Simulation summary

Within LAK on r2SCAN geometries, Zr_Zn-doped MgZnO2 (Pmc21) at 12.5% site fraction, 2.6×10²¹ Zr/cm³ (atomically ordered alloy, neutral dopants on a regular lattice, r2SCAN cell of the dopant-free crystal, SOC off) (remark: not checked against measurements; the host is distorted throughout the cell; the valence band edge is ill-defined) is found to have a mean energy of the Zr d level in the conduction band (above the valence band edge) of 5.61 eV, a bottom of the Zr d level in the conduction band (above the valence band edge) of 4.74 eV, a top of the Zr d level in the conduction band (above the valence band edge) of 6.52 eV, a filling of the Zr d level in the conduction band of 0.0 % and a share on Zr of the Zr d level in the conduction band of 57 %.

Within r2SCAN meta-GGA, Ia-3 In2O3 with 4.8×10²⁰ Zr atoms/cm³ occupying 1.56% of the In positions (neutral dopant in a periodic supercell, site coordinated by 6 O, undoped r2SCAN lattice parameters, site symmetry 2, without SOC) (remark: not checked against measurements; another form is close in energy, and other methods may prefer it) is found to have a mean energy of the Zr d level in the conduction band (above the valence band edge) of 5.11 eV, a bottom of the Zr d level in the conduction band (above the valence band edge) of 4.69 eV, a top of the Zr d level in the conduction band (above the valence band edge) of 5.54 eV, a filling of the Zr d level in the conduction band of 0.0 % and a share on Zr of the Zr d level in the conduction band of 40 %.

R-3c α-Ga2O3 with 1.56% Zr_Ga (Zr concentration 6.5×10²⁰ cm⁻³) (regularly spaced neutral dopants, constrained to the pristine r2SCAN cell, no SO coupling) was studied in TASK on r2SCAN geometries (remark: not checked against measurements), where its mean energy of the Zr d level in the conduction band (above the valence band edge) equals 6.11 eV, its bottom of the Zr d level in the conduction band (above the valence band edge) equals 6.04 eV, its top of the Zr d level in the conduction band (above the valence band edge) equals 6.23 eV, its filling of the Zr d level in the conduction band equals 0.0 % and its share on Zr of the Zr d level in the conduction band equals 71 %.